First-principles data

According to rSCAN, cubic AgIn2 (space group Fm-3m) has a density of states within about 0.2 eV of the Fermi level of 0.348 states/eV per atom and a mean Fermi velocity of 13.04 10⁵ m/s. At the DFT (LDA) level, hexagonal Mg4IrPtIn2 (space group P-6m2) shows a density of states within about 0.2 eV of the Fermi level of 0.515 states/eV per atom. At the DFT-PBEsol level, SrRhGe3 (space group I4mm) (at 2.5 GPa) shows a density of states within about 0.2 eV of the Fermi level of 0.340 states/eV per atom. At the SCAN level, cubic HfIrCu4 (space group F-43m) shows a density of states within about 0.2 eV of the Fermi level of 0.729 states/eV per atom. According to WC, orthorhombic YLaSi2 (space group Amm2) has a density of states within about 0.2 eV of the Fermi level of 0.751 states/eV per atom and a mean Fermi velocity of 2.965 10⁵ m/s. At the r2SCAN-L level, orthorhombic ruthenium dinitride (RuN2) (space group Pnnm) (uniaxial strain ∥ [001]: +1.5%) (remark: doubtful: the average over energy may be far from the value at the Fermi level itself, and can even change the other way) shows a density of states within about 0.2 eV of the Fermi level of 0.419 states/eV per atom. According to vdW-DF, δ-AuSn (biaxial ε∥ = +2.4%, (0001) plane) has a density of states within about 0.2 eV of the Fermi level of 0.404 states/eV per atom, a mean Fermi velocity of 10.11 10⁵ m/s and a mean in-plane stress, positive in tension of 1.956 GPa. According to WC, trigonal InSnSb (space group P3m1) (with the lattice vectors of AuSnSb) has a density of states within about 0.2 eV of the Fermi level of 0.402 states/eV per atom. According to DFT-PBEsol, YZrZn6 (space group P-6m2) has a density of states within about 0.2 eV of the Fermi level of 0.432 states/eV per atom, an elastic constant C11 of 93.67 GPa, an elastic constant C12 of 115.5 GPa, an elastic constant C13 of 69.03 GPa, an elastic constant C33 of 177.6 GPa and an elastic constant C44 of 47.52 GPa. According to LDA+SOC, beta-Sn (space group I41/amd) (-1% uniaxial strain along [001]) has a density of states within about 0.2 eV of the Fermi level of 0.457 states/eV per atom, a mean Fermi velocity of 12.76 10⁵ m/s, an energy relative to the unstrained cell of 0.659 meV/atom and a uniaxial stress, positive in tension of -0.839 GPa. At the vdW-DF-cx level, orthorhombic Pb2GeSi7 (space group Imm2) (with the lattice vectors of Sn2GeSi7) shows a density of states within about 0.2 eV of the Fermi level of 0.078 states/eV per atom. At the MS0 level, orthorhombic RuCuAl2 (space group Cmme) shows a density of states within about 0.2 eV of the Fermi level of 0.476 states/eV per atom. According to WC, RhPdZnGa (space group P4mm) has a density of states within about 0.2 eV of the Fermi level of 0.341 states/eV per atom and a mean Fermi velocity of 5.664 10⁵ m/s. According to HSEsol, cubic MgScZn2 (space group Fm-3m) has a density of states within about 0.2 eV of the Fermi level of 0.299 states/eV per atom and a mean Fermi velocity of 8.623 10⁵ m/s. According to DFT (r2SCAN), cubic TaCoCu4 (space group F-43m) (with the lattice vectors of TaIrCu4) (remark: doubtful: the cells may be in different spin or electronic states, so their differences needn't come from the stated change) has a density of states within about 0.2 eV of the Fermi level of 0.593 states/eV per atom. At the hybrid DFT (HSE06) level, hexagonal Mo4InGeC2 (space group P-6m2) shows a density of states within about 0.2 eV of the Fermi level of 0.411 states/eV per atom. According to DFT (LDA), tetragonal NbCo3Al2 (space group P4/mmm) (under 5 GPa pressure) has a density of states within about 0.2 eV of the Fermi level of 0.501 states/eV per atom. According to DFT (LDA), cubic ZrTaMo2 (space group Fm-3m) (with the lattice vectors of ZrTaNb2) has a density of states within about 0.2 eV of the Fermi level of 1.239 states/eV per atom and a mean Fermi velocity of 5.044 10⁵ m/s. At the DFT (LDA) level, TaRu3In2 (space group P4/mmm) shows a density of states within about 0.2 eV of the Fermi level of 0.425 states/eV per atom. According to hybrid DFT (HSE06), tetragonal V3WRu2 (space group P4/mmm) has a density of states within about 0.2 eV of the Fermi level of 0.657 states/eV per atom. According to HSE03, tetragonal Sc2AuIn (space group P4/mmm) (under 1 GPa pressure) has a density of states within about 0.2 eV of the Fermi level of 0.433 states/eV per atom. According to DFT (r2SCAN), monoclinic TaMo5 (space group P2/m) (under uniaxial strain of +2% in the [100] direction, other dimensions fixed) has a density of states within about 0.2 eV of the Fermi level of 0.483 states/eV per atom, an energy relative to the unstrained cell of 7.733 meV/atom and a uniaxial stress, positive in tension of 7.640 GPa. At the optB86b-vdW level, cubic MgSr2Zn (space group Fm-3m) (with the lattice vectors of MgLa2Zn) shows a density of states within about 0.2 eV of the Fermi level of 0.626 states/eV per atom and a mean Fermi velocity of 4.678 10⁵ m/s. At the DFT-PBEsol level, tetragonal YTiSe (space group P4/nmm) shows a density of states within about 0.2 eV of the Fermi level of 0.808 states/eV per atom, a spin polarisation near the Fermi level of -54.45 %, a shear modulus (Hill average) of 44.09 GPa, a Young's modulus (Hill average) of 112.5 GPa, an elastic constant C11 of 130.0 GPa and an elastic constant C12 of 97.43 GPa.